Computed values

formula	symmetry	lab value	functional	result
CsCu2Br3	Cmcm	-	DFT-r2SCAN	net magnetic moment μ 0.00 μB per atom
Cs2Te	P42/mnm	Cs2Te (Pnma): band gap 3.3 eV	DFT-r2SCAN	calculated E$_g$^dir 1.60 eV
cubic MoRuGe	F$\bar{4}$3m	-	DFT-PBE	V/N 17.0 Å3/atom
triclinic ZnMo$_3$S$_4$	P1	-	DFT-r2SCAN	net magnetic moment μ 0.00 μB per atom